Computed values

[r2SCAN+SOC] Ag2Ta3 in Fmmm: atomic volume = 17.5 Å³ per atom